optB88-vdW predicts that V_{O}× (next to 2 Sc) in NbO₆Pb₂Sc in Amm2, #38 (30-atom cell, chemical potentials of the pure elements) (remark: doubtful: it includes the strain energy of another functional's geometry) has a formation enthalpy of 5.2 eV.

MACE-MPA-0 (machine-learned potential) gives CuO₃PbSr in Imm2, #44 a lowest ω_opt(Γ) (< 0 if imaginary) of -77.12 cm^-1.